Calculated properties

anti-CdI2-type Ti2O (space group P-3m1), bismuth-on-titanium substitution, 1 in 18; DFT (LDA); electronic density of states near the Fermi level (within about 0.4 eV): 0.534 states/eV per atom
K2TiF5 (space group Immm), (100) surface, 4.0 Å film; DFT-HSE06; γ_surf: 0.38 J/m²
Mg4RhAu2Ag (space group R-3m); DFT-r2SCAN; lattice parameter along the a axis: 4.546 angstrom; lattice constant c: 22.46 angstrom
AuCu5Sn5Bi (space group P1); HSE03; electronic density of states near the Fermi level (within about 0.4 eV): 0.335 states/eV per atom
BaAgGaGe2 (space group I-4m2); DFT-r2SCAN; lattice parameter along the a axis: 4.638 angstrom; lattice constant c: 10.63 angstrom
(100) Ga3P2As surface (space group C2/m), 11.8 Å film; DFT-HSE06; ionization energy: 5.00 eV
(001) Y6CoCu5 surface (space group Immm), 14.4 Å film; r2SCAN+rVV10 (remark: doubtful: it includes the strain energy of another functional's geometry); γ_surf: 1.29 J/m²
(100) CsAgCdTe2 surface (space group I-4m2), 9.1 Å film; DFT-HSE06; ionization energy: 4.75 eV
(001) CrRu3 surface (space group Pmmn), 13.8 Å film; DFT-PBEsol; electron work function: 4.79 eV
LiAcSbH (space group P3m1), neutral actinium interstitial, 32-atom cell, from the pure elements; DFT (LDA) (remark: doubtful: it includes the strain energy of another functional's geometry); E_f: 5.05 eV
PtPd2Te3Se3 (space group P3m1); DFT-r2SCAN; electronic density of states near the Fermi level (within about 0.4 eV): 0.391 states/eV per atom
Ba2AuIn4Ge3 (space group C222), bismuth-on-germanium substitution (4-fold site), 1 in 9; DFT-HSE06; electronic density of states near the Fermi level (within about 0.4 eV): 0.325 states/eV per atom
orthorhombic perovskite LaYO3, barium-on-yttrium substitution, 25% Ba; r2SCAN+D3(BJ)-ATM; net μ_spin per cell: 1 μ_B; largest atomic spin magnetic moment: 0.499 μ_B
(11-20) Al3BN2P2 surface (space group P3m1), 4.9 Å film; DFT-PBEsol; ionization energy: 5.33 eV
gray antimony (Sb); N12 (remark: doubtful); electronic density of states near the Fermi level (within about 0.4 eV): 0.145 states/eV per atom
LaS2 (space group Pnma), selenium-on-sulfur substitution (site 2 of 3), 1 in 32; DFT-r2SCAN; calculated max. energy gap near E_F: 0.809 eV; calculated HOMO-LUMO gap: 0.809 eV